DFT results

Task: estimate the MS0 result for BaZnO2 (100) (space group Pna21, No. 33) (12.6 Å film).
Answer: valence band maximum below the vacuum level 2.76 eV

Q: What does HSE06 give for Cu3AgBi2O8 (space group P-1, No. 2) (remark: doubtful: it includes the strain energy of another functional's geometry)?
A: The ΔEf is -0.60 eV per atom.

Task: estimate the PBEsol result for PdNiAu6 (100) (space group I4/mmm, No. 139) (6.0 Å film).
Answer: surface energy σ 1.43 J m-2

Q: What does HSE06 give for a neutral rubidium monovacancy in RbBC4N4 (space group I41/a, No. 88) (40-atom cell, from the pure elements) (remark: doubtful: it includes the strain energy of another functional's geometry)?
A: The E_f is 8.10 eV.

Q: What does HSE06 give for Cu2SnS3 (010) (space group Imm2, No. 44) (17.1 Å film)?
A: The theoretical Eg (direct) is 0.718 eV.

Q: What does HSE06 give for the (101) surface of V8Ru (space group I4/mmm) (11.2 Å film)?
A: The density of electronic states g(E) within roughly 0.2 eV on either side of the Fermi level is 0.877 states/eV per atom.

Task: estimate the r2SCAN+D3(BJ) result for neutral hydrogen at an interstitial site in ordered W0.25Mo0.75S1.5Se0.5 (space group Imm2, No. 44) (24-atom cell) (remark: doubtful).
Answer: net spin magnetisation per cell 0.123 Bohr magnetons and highest spin magnetic moment among all atomic sites 0.043 Bohr magnetons

Q: What does OFR2 give for a gold atom occupying a nickel lattice site (site 1 of 2) in Ni2CuAl (space group I-4m2, No. 119) (1 in 16)?
A: The density of electronic states g(E) within roughly 0.4 eV on either side of the Fermi level is 0.680 states/eV per atom.

Task: estimate the PBEsol result for a neutral Sc interstitial in ScNiSi3 (space group Cmmm) (50-atom cell).
Answer: density of electronic states g(E) within roughly 0.4 eV on either side of the Fermi level 0.241 states/eV per atom

Task: estimate the PBEsol result for Y5ScRh3Pd3 (space group Imm2, No. 44).
Answer: atomic volume 19.5 Å³/atom

Task: estimate the LDA result for Ti3V2N4 (001) (space group C2/m, No. 12) (12.4 Å film).
Answer: density of electronic states g(E) within roughly 0.2 eV on either side of the Fermi level 0.646 states/eV per atom

Q: What does SevenNet-0 (machine-learned potential) give for Fe3PtNi2 (110) (space group P4/mmm, No. 123) (3.6 Å film)?
A: The surface energy σ is 1.63 J m-2.

Q: What does r2SCAN give for a neutral oxygen monovacancy (next to 4 Eu) in pyrochlore Eu2Sn2O7 (44-atom cell)?
A: The density of electronic states g(E) within roughly 0.4 eV on either side of the Fermi level is 0.267 states/eV per atom, the spin polarization ratio near the Fermi energy is 100 %, the net spin magnetisation per cell is 50 Bohr magnetons and the highest spin magnetic moment among all atomic sites is 6.230 Bohr magnetons.

Q: What does PBEsol give for the (11-20) surface of Pt3Cu4 (space group R3m) (5.3 Å film)?
A: The density of electronic states g(E) within roughly 0.2 eV on either side of the Fermi level is 0.815 states/eV per atom.

Task: estimate the PET-OMat-S (machine-learned potential) result for Zr2Sn (space group I4/mcm, No. 140).
Answer: Hill shear modulus 67.73 GPa, isotropic Young's modulus in the Voigt–Reuss–Hill (VRH) scheme 167.8 GPa, stiffness matrix element C11 189.6 GPa, stiffness matrix element C12 60.69 GPa, stiffness matrix element C13 65.59 GPa and stiffness matrix element C33 202.8 GPa

Task: estimate the MACE-MPA-0 (machine-learned potential) result for Y3Pt2AgIn3 (space group P-62m, No. 189).
Answer: atomic volume 22.6 Å³/atom